Computed values

Compound  Space group  System  Functional  Remark  Bader charge on Li for defect charge state q = +4 [e]
cubic Ga3AlP4  P-43m  lithium dopant on a gallium site (Li_{Ga}), atomically ordered alloy  r2SCAN  this charge state isn't settled  0.87